Computed values

When Sc3YS6 (P2_1/m, monoclinic) is calculated with AMSET without the carriers' screening of phonons (r2SCAN's bands fitted to HSE06's, with spin-orbit coupling), the mobility of electrons at 900 K by AMSET is 6 cm²/(V s), the peak power factor with electrons at 900 K by AMSET is 4.2 μW/(cm K²), the Seebeck coefficient with 10¹⁹ electrons per cm³ at 900 K by AMSET is -398 μV/K, the peak figure of merit with electrons at 900 K for an assumed lattice is 0.31, the mobility of electrons at 900 K by AMSET along the second-best axis is 4 cm²/(V s) and the rate at which polar phonons scatter electrons in the pure crystal at 900 K is 331.0 per ps.

We ran AMSET without the carriers' screening of phonons (r2SCAN's bands fitted to HSE06's, with spin-orbit coupling) on HgMg3S4 (P-43m, cubic) and found that its mobility of electrons at 900 K by AMSET is 23 cm²/(V s), its peak power factor with electrons at 900 K by AMSET is 3.1 μW/(cm K²), its Seebeck coefficient with 10¹⁹ electrons per cm³ at 900 K by AMSET is -260 μV/K, its peak figure of merit with electrons at 900 K for an assumed lattice is 0.23, its mobility of electrons at 900 K by AMSET along the second-best axis is 23 cm²/(V s) and its rate at which polar phonons scatter electrons in the pure crystal at 900 K is 279.3 per ps.

We ran AMSET without the carriers' screening of phonons (r2SCAN's bands fitted to HSE06's, with spin-orbit coupling) on indium gallium zinc oxide (ZnInGaO4) (R3m, rhombohedral) and found that its mobility of electrons at 900 K by AMSET is 24 cm²/(V s), its peak power factor with electrons at 900 K by AMSET is 2.9 μW/(cm K²), its Seebeck coefficient with 10¹⁹ electrons per cm³ at 900 K by AMSET is -248 μV/K, its peak figure of merit with electrons at 900 K for an assumed lattice is 0.21, its mobility of electrons at 900 K by AMSET along the second-best axis is 24 cm²/(V s) and its rate at which polar phonons scatter electrons in the pure crystal at 900 K is 268.5 per ps.

When Bi2Sr5O2 (P4/mmm, tetragonal) is calculated with AMSET without the carriers' screening of phonons (r2SCAN's bands fitted to HSE06's, with spin-orbit coupling), the mobility of electrons at 900 K by AMSET is 21 cm²/(V s), the peak power factor with electrons at 900 K by AMSET is 3.9 μW/(cm K²), the Seebeck coefficient with 10¹⁹ electrons per cm³ at 900 K by AMSET is -288 μV/K, the peak figure of merit with electrons at 900 K for an assumed lattice is 0.29, the mobility of electrons at 900 K by AMSET along the second-best axis is 7 cm²/(V s) and the rate at which polar phonons scatter electrons in the pure crystal at 900 K is 323.4 per ps.

When W2Bi3SbO12 (P1, triclinic) is calculated with AMSET without the carriers' screening of phonons (r2SCAN's bands fitted to HSE06's, with spin-orbit coupling), the mobility of electrons at 900 K by AMSET is 1 cm²/(V s), the peak power factor with electrons at 900 K by AMSET is 2.5 μW/(cm K²), the Seebeck coefficient with 10¹⁹ electrons per cm³ at 900 K by AMSET is -467 μV/K, the peak figure of merit with electrons at 900 K for an assumed lattice is 0.19, the mobility of electrons at 900 K by AMSET along the second-best axis is 2 cm²/(V s) and the rate at which polar phonons scatter electrons in the pure crystal at 900 K is 993.4 per ps.

We ran AMSET without the carriers' screening of phonons (r2SCAN's bands fitted to HSE06's, with spin-orbit coupling) on BiZnO3 (R3) and found that its mobility of electrons at 900 K by AMSET is 3 cm²/(V s), its peak power factor with electrons at 900 K by AMSET is 3.5 μW/(cm K²), its Seebeck coefficient with 10¹⁹ electrons per cm³ at 900 K by AMSET is -419 μV/K, its peak figure of merit with electrons at 900 K for an assumed lattice is 0.25, its mobility of electrons at 900 K by AMSET along the second-best axis is 3 cm²/(V s) and its rate at which polar phonons scatter electrons in the pure crystal at 900 K is 501.3 per ps.

When CuBaCl3 (P2_1/c, monoclinic) is calculated with AMSET without the carriers' screening of phonons (r2SCAN's bands fitted to HSE06's, with spin-orbit coupling), the mobility of electrons at 900 K by AMSET is 1 cm²/(V s), the peak power factor with electrons at 900 K by AMSET is 0.5 μW/(cm K²), the Seebeck coefficient with 10¹⁹ electrons per cm³ at 900 K by AMSET is -378 μV/K, the peak figure of merit with electrons at 900 K for an assumed lattice is 0.04, the mobility of electrons at 900 K by AMSET along the second-best axis is 1 cm²/(V s) and the rate at which polar phonons scatter electrons in the pure crystal at 900 K is 1288.1 per ps.

When SnGa4O8 (C2/m, monoclinic) is calculated with AMSET without the carriers' screening of phonons (r2SCAN's bands fitted to HSE06's, with spin-orbit coupling), the mobility of electrons at 900 K by AMSET is 17 cm²/(V s), the peak power factor with electrons at 900 K by AMSET is 2.5 μW/(cm K²), the Seebeck coefficient with 10¹⁹ electrons per cm³ at 900 K by AMSET is -263 μV/K, the peak figure of merit with electrons at 900 K for an assumed lattice is 0.18, the mobility of electrons at 900 K by AMSET along the second-best axis is 17 cm²/(V s) and the rate at which polar phonons scatter electrons in the pure crystal at 900 K is 338.1 per ps.